{"formula": "monoclinic Nb3MoCo4Si4", "sg": "Pm, #6", "xc": "HSE06", "computed band gap Eg [eV]": 0.00}
{"formula": "monoclinic Lu2O3", "case": "Li_i^0 center, in the lutetium-rich limit, using a cell of 30 atoms", "xc": "r2SCAN+SOC", "remark": "doubtful: it includes the strain energy of another functional's geometry", "defect formation enthalpy ΔHf [eV]": 2.27}
{"formula": "monoclinic Ag3In5Sn", "sg": "Cm, #8", "case": "V_Ag^0 center (next to 2 Ag, 6 In and 2 Sn), 27-site supercell, all Δμ = 0 relative to the elemental phases", "xc": "HSE06", "remark": "doubtful: it includes the strain energy of another functional's geometry", "defect formation enthalpy ΔHf [eV]": 0.11}
{"formula": "CrP2", "sg": "C2/m", "case": "(100) surface, 10.6 Å film", "xc": "PBEsol", "WF [eV]": 4.65}
{"formula": "monoclinic Zr5Ga2C3", "sg": "C2/m, #12", "case": "Ti_Zr center (site 1 of 3), 1-in-15 replacement", "xc": "PBEsol", "remark": "doubtful: it relaxed to a cell whose proportions differ from the given one's by over 8%", "DOS near EF (about ±0.4 eV) [states/eV per atom]": 0.349}
{"formula": "Au2Cu3Al2", "case": "slab cut parallel to the (001) plane, thickness ≈ 13 Å, indices referred to the ordered cell, Ga substituted for the outermost Al", "xc": "PBEsol", "DOS near EF (about ±0.2 eV) [states/eV per atom]": 0.389}
{"formula": "Al3AsSb2", "sg": "I-4m2", "case": "(100) surface, 6.4 Å film", "xc": "r2SCAN+rVV10", "electron affinity (EA) [eV]": 4.94}
{"formula": "monoclinic Hf3Co4Ge2Si2", "sg": "C2/m, #12", "case": "Y_Hf center (6-fold site), 1-in-9 replacement", "xc": "r2SCAN", "lattice parameter along the a axis [Å]": 7.521, "b-axis lattice constant [Å]": 12.77, "unit-cell edge length c [Å]": 3.755, "mean dopant–neighbour distance over the 6 closest atoms [Å]": 2.778, "relative variation of the volume per atom [%]": 1.331}
{"formula": "monoclinic Nb6Mo", "sg": "C2/m, #12", "case": "(100) face, d_slab = 5.1 Å", "xc": "LDA", "computed band gap Eg [eV]": 0.00}
{"formula": "rhombohedral Cd3ZnS3Te", "sg": "R3m, #160", "xc": "r2SCAN", "hole conductivity effective mass (directional harmonic mean) [mₑ]": 0.330}
{"formula": "monoclinic Ga4TeSeS2", "sg": "Cm, #8", "xc": "rev-vdW-DF2", "hole conductivity effective mass (directional harmonic mean) [mₑ]": 0.360, "median optical transition energy [eV]": 4.301}
{"formula": "cubic NpH2", "sg": "Fm-3m, #225", "case": "(111) face, d_slab = 8.9 Å", "xc": "r2SCAN", "remark": "not the ground state", "specific surface energy [J/m^2]": 0.63}
{"formula": "monoclinic RbSiH3", "sg": "P2_1/m, #11", "xc": "PBEsol", "K0 [GPa]": 12}
{"formula": "orthorhombic YScS3", "sg": "Cmcm, #63", "xc": "PBEsol", "E_f [eV per atom]": -2.08}
{"formula": "orthorhombic NbWV2S8", "sg": "Imm2, #44", "case": "Cl_S center (site 2 of 4), 1-in-16 replacement", "xc": "rVV10", "ΔE_sub [eV]": -0.56}
{"formula": "orthorhombic PbFe2HfO6", "sg": "Pmn2_1, #31", "case": "(010) face, d_slab = 11.1 Å", "xc": "HSE06", "remark": "not the ground state", "specific surface energy [J/m^2]": 0.63}
{"formula": "monoclinic HgZn3SSe3", "sg": "Cm, #8", "xc": "HSE06", "lattice parameter along the a axis [Å]": 13.48, "b-axis lattice constant [Å]": 4.049, "unit-cell edge length c [Å]": 7.062, "D_calc [g cm⁻³]": 5.824, "avg. NN distance rNN [Å]": 2.439, "∠(a, c) of the conventional cell [deg]": 100.0}
{"formula": "GdFeO3-type LaTiO3", "case": "Ru_Ti center, 1-in-8 replacement", "xc": "r2SCAN", "lattice parameter along the a axis [Å]": 5.614, "b-axis lattice constant [Å]": 7.900, "unit-cell edge length c [Å]": 5.600, "mean dopant–neighbour distance over the 6 closest atoms [Å]": 2.103, "relative variation of the volume per atom [%]": 1.089}
{"formula": "tetragonal Ca2Ir4ZnGa3", "sg": "P-4m2, #115", "xc": "PBEsol", "K0 [GPa]": 131}
{"formula": "tetragonal Ti3Ru2", "sg": "P4/mmm, #123", "xc": "r2SCAN", "DOS near EF (about ±0.2 eV) [states/eV per atom]": 0.568}
{"formula": "hexagonal MgGa", "sg": "P-6m2, #187", "case": "(11-20) face, d_slab = 9.5 Å", "xc": "HSE06", "WF [eV]": 3.34}
{"formula": "orthorhombic In2TeMoO8", "sg": "Cmmm, #65", "xc": "r2SCAN", "lattice parameter along the a axis [Å]": 6.682, "b-axis lattice constant [Å]": 6.869, "unit-cell edge length c [Å]": 6.431, "D_calc [g cm⁻³]": 6.538, "avg. NN distance rNN [Å]": 1.998}
{"formula": "Ba2CN2BrI", "sg": "Cm", "case": "S substituting for N (site 1 of 2), 1 in 8", "xc": "sX-LDA", "computed largest energy gap near the Fermi level [eV]": 3.350, "computed HOMO-LUMO gap [eV]": 0.577, "net spin magnetic moment per cell [μ_B]": 1, "largest local spin magnetic moment μ_spin [μ_B]": 0.217}
{"formula": "tetragonal BaIrGe", "sg": "P4/nmm, #129", "case": "(100) face, d_slab = 8.4 Å", "xc": "PBEsol", "specific surface energy [J/m^2]": 0.82}